calcium gallium iodide CaGa2I8 (C2/m, No. 12) by r2SCAN+rVV10 → nearest-neighbour Ga–I distance 2.52 Å, nearest-neighbour Ca–I distance 3.11 Å
Sc4MoAl3 (I4/mmm) by r2SCAN meta-GGA → volume per atom 19.1 Å³ per atom
bismuth titanium oxide Bi2TiO5 (Pnma, No. 62) by r2SCAN meta-GGA → first-order pressure coefficient of the electronic gap -85.4 meV/GPa, computed band gap volume deformation potential 4.19 eV, computed slope of the minimum direct gap vs. ln(V/V0) 4.08 eV, bulk modulus 49.1 GPa
Rb3Ca2Cl2F5 (I4/mmm, No. 139) by r2SCAN meta-GGA → me* 0.49 m0
K3BS3 (P21/c) by r2SCAN+rVV10 → ΔHf -1.24 eV per atom
Ag7In2Ga2 intermetallic (C2/m, No. 12) by r2SCAN meta-GGA → orbital-resolved DOS at EF for Ag 4d (eV⁻¹ per Ag atom) 0.045, orbital-resolved DOS at EF for In 5s (eV⁻¹ per In atom) 0.12, orbital-resolved DOS at EF for In 5p (eV⁻¹ per In atom) 0.35, orbital-resolved DOS at EF for Ga 4s (eV⁻¹ per Ga atom) 0.099, orbital-resolved DOS at EF for Ga 4p (eV⁻¹ per Ga atom) 0.38
copper manganese vanadium oxide Cu3MnV4O14 (P1, No. 1) by r2SCAN+U → ΔHf -1.92 eV per atom
Zr2FeCo3 intermetallic (R-3m, No. 166) by r2SCAN meta-GGA → ε2^inter(3 eV) 20, ε2^inter(5 eV) 8.3
rubidium actinium plutonium sulfide Rb3AcPu2S6 (C2/m, No. 12) by r2SCAN+rVV10 → NV (300 K) 2.7e+20 cm⁻³, energy separation to the next valence band of the same spin 0.00 eV, energy separation between the spin-up and spin-down valence-band maxima 1.69 eV
BaYbZn2Sn2 intermetallic (P-3m1, No. 164) by r2SCAN meta-GGA → absolute value of eQV_zz/h at the zinc nucleus 19.2 MHz, highest-frequency Zn NQR line 5.77 MHz, zz component of the Sn electric-field-gradient tensor in its principal axis system -4.94 ×10²¹ V/m², asymmetry parameter η of the Sn EFG tensor 0.00
Cr9FeB6 (I4/m) by r2SCAN meta-GGA → ⟨q_Bader⟩(Cr) 0.71 e, ⟨q_Bader⟩(Fe) 0.18 e, ⟨q_Bader⟩(B) -1.09 e
Y4W2Ge3C3 (C2/c) by r2SCAN meta-GGA → electronic density of states N(EF) with SO coupling 0.35 per eV per atom